compound, symmetry, functional, result
CeHICl, P-3m1, r2SCAN+rVV10, magnetisation μ0M 0.11 T
HgCr5Se8, C2/m, r²SCAN, magnetisation μ0M 0.54 T; spin polarisation at the Fermi level 99 %